First-principles data

Ce2SeF4 (R-3m, No. 166) | r2SCAN+U | principal EFG component V_zz at the Se site: -0.89 ×10²¹ V/m² | η of the EFG at Se: 0.41
KAgMg2Cl6 (C2/c, No. 15) | r2SCAN+rVV10 | principal EFG component V_zz at the Mg site: -0.49 ×10²¹ V/m² | η of the EFG at Mg: 0.75 | modulus of the magnesium nuclear quadrupole coupling e²Qq/h: 2.35 MHz | highest zero-field quadrupole resonance frequency of the Mg nuclei: 0.647 MHz
CaPdGa6 (P4/mmm) | DFT-r2SCAN | principal EFG component V_zz at the Ca site: 1.17 ×10²¹ V/m² | η of the EFG at Ca: 0.00 | modulus of the calcium nuclear quadrupole coupling e²Qq/h: 1.15 MHz | highest zero-field quadrupole resonance frequency of the Ca nuclei: 0.246 MHz | principal EFG component V_zz at the Pd site: 1.72 ×10²¹ V/m² | η of the EFG at Pd: 0.00
Cs2DyLuS4 (P-3m1, No. 164) | r2SCAN+rVV10 | principal EFG component V_zz at the Cs site: -19.1 ×10²¹ V/m² | η of the EFG at Cs: 0.00 | modulus of the cesium nuclear quadrupole coupling e²Qq/h: 1.58 MHz | highest zero-field quadrupole resonance frequency of the Cs nuclei: 0.339 MHz | principal EFG component V_zz at the Lu site: 5.84 ×10²¹ V/m² | η of the EFG at Lu: 0.00
BaDy2PdO5 (P4/mbm, No. 127) | DFT-r2SCAN | principal EFG component V_zz at the Ba site: -8.39 ×10²¹ V/m² | η of the EFG at Ba: 0.00 | modulus of the barium nuclear quadrupole coupling e²Qq/h: 47.9 MHz | highest zero-field quadrupole resonance frequency of the Ba nuclei: 23.9 MHz
SrYMg2 (P4/mmm) | DFT-r2SCAN | principal EFG component V_zz at the Sr site: -2.98 ×10²¹ V/m² | η of the EFG at Sr: 0.00 | modulus of the strontium nuclear quadrupole coupling e²Qq/h: 21.9 MHz | highest zero-field quadrupole resonance frequency of the Sr nuclei: 3.66 MHz | principal EFG component V_zz at the Y site: 4.86 ×10²¹ V/m² | η of the EFG at Y: 0.00
C8H12Ag2FeN4O2S2 (P2_1/c, No. 14) | r2SCAN+rVV10 | principal EFG component V_zz at the Ag site: -34.8 ×10²¹ V/m² | η of the EFG at Ag: 0.02 | principal EFG component V_zz at the Fe site: 6.41 ×10²¹ V/m² | η of the EFG at Fe: 0.18 | principal EFG component V_zz at the O site: 17.0 ×10²¹ V/m² | η of the EFG at O: 0.33
W2Mo3Si3 (Ibam, No. 72) | DFT-r2SCAN | principal EFG component V_zz at the W site: -10.5 ×10²¹ V/m² | η of the EFG at W: 0.63